| Compound | Symmetry | Case | Theory | Remark | Result |
|---|---|---|---|---|---|
| amorphous InGaZnO<sub>4</sub> with a surface OH density of 6.9 nm⁻² | - | loss peak (mostly the O-H stretch of hydrogen-bonded OH bonded to Ga and In) in the infrared difference spectrum (after less before, reacting groups only, field normal to the surface, 20 cm-1 line width) of the step O-H* + AlMe3 → O-AlMe2* + CH4, 1.2 nm² surface cell | r2SCAN+rVV10 | such values missed their lab check in r2SCAN+rVV10; one small patch, and a learned potential made the glass; the product may have lower forms | harmonic wavenumber 3369 cm-1 |
| amorphous In-Zn oxide (In:Zn = 1:5) | - | Zn atom (bonded to 4 O; 1.70 Å from the defect) at an O vacancy (charge +2; the missing O was bonded to 4 Zn; nearest metals Zn at 1.7 Å, Zn at 2.4 Å, Zn at 2.7 Å, Zn at 2.9 Å and In at 3.1 Å) | HSE06 on r2SCAN geometries | such values missed their lab check; a learned potential made the glass; includes a lasting rearrangement of the glass | quadrupole coupling C_Q of ⁶⁷Zn 42.5 MHz |
| hydroxylated α-cristobalite SiO<sub>2</sub>(101) (single silanols, 4.9 OH/nm²) | - | surface O atom (bonded to Si, and to Sb of the adsorbate; 0.4 Å below the adsorbate-free surface's top heavy atom) beside the adsorbed product of the step O-Sb(OEt)2* + H → O-Sb(OEt)(OCHMe)* + H2 (earlier: Sb(OEt)3 binds at O-H and loses OEt as EtOH), surface coverage 0.61 nm⁻² | r2SCAN ΔSCF on r2SCAN+rVV10 geometries | its lab check passed, but had no case like this; the product may have lower forms; less sure, as electrons probably drifted into a level that the hole pulls down | core-level O 1s binding energy (from the vacuum level of the adsorbate-free surface, calibrated to one measured line) 537.02 eV; core-level O 1s binding-energy shift (relative to the substrate's own line) -0.95 eV; final-state (screening) part of the O 1s shift (relative to the substrate's own line) -0.65 eV |
| 4H-SiC | P6<sub>3</sub>mc | Na<sub>Si</sub>, neutral defect at the silicon k site in 4H, 3 unpaired spins | r2SCAN + T-matrix | not checked against measurements; leaves out scattering by the defect's spin or reorientation; the change in the bonds probably reaches beyond the atoms calculated | lowest resonant phonon-scattering frequency (sharp or broad, from the scattering phase shifts) 5.0 THz |
| monoclinic HfO<sub>2</sub> | - | Zr<sub>Hf</sub>-Y<sub>Hf</sub> pair, charge -1, atom: Zr with 7 O at 1.99 to 2.27 Å, part of the defect | r²SCAN | - | Bader charge of Zr (ground state) 2.65 e |
| an adlayer of atomic O on Al-terminated D023-ZrAl3(110) | - | 1.47 nm² cell | RPBE//rev-vdW-DF2 | not checked against measurements; the surface itself rearranges; lies above a mixture of thinner and denser layers in rev-vdW-DF2 | mean formation energy per adsorbate (8.2 per nm², against O2(g)) -3.86 eV; mean formation energy per adsorbate (12.2 per nm², against O2(g)) -3.89 eV; mean formation energy per adsorbate (16.3 per nm², against O2(g)) -3.91 eV |
| amorphous Ga-Zn oxide (Ga:Zn = 1:1) | - | Ga atom (bonded to 4 O; 3.90 Å from the defect) at interstitial H (charge -1; as a hydroxyl; nearest metals Zn at 2.2 Å, Zn at 2.3 Å, Ga at 2.4 Å, Ga at 2.5 Å and Zn at 2.6 Å) | LAK on r2SCAN geometries | such values missed their lab check; a learned potential made the glass; metals trap two of the electrons; includes a lasting rearrangement of the glass | quadrupole coupling C_Q of ⁷¹Ga 17.8 MHz |
| bare Cu(111) surface | - | C atom (bonded to O and 3 C) of intact adsorbed tBuOH, surface coverage 1.14 nm⁻² | PBEsol ΔSCF on r2SCAN+rVV10 geometries | not checked against measurements; the hole is probably overscreened in this small cell | core-level C 1s binding-energy shift (relative to C bonded to O and 3 C in gaseous tBuOH, after adding the adsorbate-free surface's work function) -0.50 eV |
| amorphous In-Ga-Zn-O (In:Ga:Zn = 1:4:1) | - | Ga atom (bonded to 5 O at 1.91 to 1.99 Å), non-defective cell, melt-quench realization 7 | HSE06 on r2SCAN geometries | such values missed their lab check; a learned potential made the glass | quadrupole coupling C_Q of ⁷¹Ga 17.1 MHz |
| decomposition CHOH* → CH* + OH* on MoSi<sub>2</sub>(110) (tetragonal, Mo/Si-terminated) | - | - | optB88-vdW//rev-vdW-DF2 | the same calculation in rev-vdW-DF2 missed its lab check | activation barrier from the adsorbed reactant 0.09 eV |
| short-circuited RuO<sub>2</sub>(100)/Pca2_1-Hf<sub>0.5</sub>Zr<sub>0.5</sub>O<sub>2</sub>(001)/RuO<sub>2</sub>(100) heterostructure with each electrode terminated by its O plane | - | 8 cation planes thick, ordered alloy, rutile RuO2 strained to fit the film, abrupt single-domain model, polarization counted from cubic fluorite, with 1/2 O removed and 1/2 N added for each outermost cation at its top interface, polarized away from the top interface, at the interface that the polarization points away from | r2SCAN+rVV10 | not checked against measurements; an electrode reconstructed | areal density of N-N bonds 1.3 per nm²; shortest length of N-N bonds 1.22 Å; mean length of N-N bonds 1.22 Å |
| amorphous Nb2O5 | - | reaction Nb-O + H2 → Nb-H + H-O of one molecule with one Nb-O bond, at one 1.89 Å bond picked as typical, with the attacked Nb bonded to 7 O, and the leaving O to 2 Nb at an angle of 139° to the bond | transition-state theory on r2SCAN+rVV10 | not checked against measurements; a learned potential made the glass; other bonds change too; may be several orders of magnitude too high; the search is unsure in glasses with a metal; reducing the cations instead may be far more favourable; the attacked bond doesn't fully break; no tunnelling or back reaction | log10 of the rate constant in s⁻¹ (once the molecule is beside the bond, 25 °C) -20.3; log10 of the rate per bond in s⁻¹ (in equilibrium with the gas at 1 bar, 25 °C) -27.2 |
| zinc blende GaP | - | As<sub>Ga</sub>, charge -1, spin 1/2, about C3v symmetry, nucleus: P with 4 Ga at 2.35 to 2.36 Å, 5.39 Å from the atom with the most spin, mean of 3 alike | HSE06 | the isotropic part lacks core polarization | isotropic ³¹P hyperfine coupling a 49.5 MHz; axial ³¹P hyperfine coupling b (A∥ = a + 2b) 3.16 MHz |
| cubic Y2O3 | Ia-3 | Ge on Y's site next to Hf on Y's site, charge 0, on the Y site with 6 O at 2.28 Å and the Y site with 6 O at 2.25 to 2.33 Å, atom: Ge with 3 O at 2.00 to 2.05 Å, part of the defect | HSE06 ΔSCF on r2SCAN geometries | such values missed their lab check | core-level Ge 2p binding-energy shift (relative to Ge on Y's site at charge +1) -1.58 eV |
| hydroxylated α-Al<sub>2</sub>O<sub>3</sub>(0001) slab carrying 15.3 bridging OH groups per square nanometre | - | reaction O-H* + O-Al(OiPr)2* → (O)2Al(OiPr)* + iPrOH (later ligand exchange; following O-H* + Al(OiPr)3 → O-Al(OiPr)2* + iPrOH; the grafted Al is bonded to one O and two OH of the surface), cell area 1.37 nm² | r2SCAN+rVV10 | - | highest occupied level of the slab (before the step, relative to vacuum) -5.58 eV; lowest unoccupied level of the slab (before the step, relative to vacuum) -0.78 eV; change in the cell's outward dipole (at the transition state, from the surface before the step) 0.25 e Å |
| interstitial hydrogen in amorphous indium hafnium zinc oxide (In:Hf:Zn = 3:1:2) | - | structure 6, 145 atoms per cell | HISS + transition-state theory with r2SCAN prefactors | a learned potential made the glass; the activation energy is too high, to judge by measurements on In-Ga-Zn oxides; corrected for the glass's own relaxation | log10 of the defect's diffusivity in cm²/s (at 100 °C, Fermi level at the conduction band minimum, with trapping at charge -1) -26.9; log10 of the defect's diffusivity in cm²/s (at 200 °C, Fermi level at the conduction band minimum, with trapping at charge -1) -21.4; log10 of the defect's diffusivity in cm²/s (at 300 °C, Fermi level at the conduction band minimum, with trapping at charge -1) -17.8; log10 of the defect's diffusivity in cm²/s (at 400 °C, Fermi level at the conduction band minimum, with trapping at charge -1) -15.3 |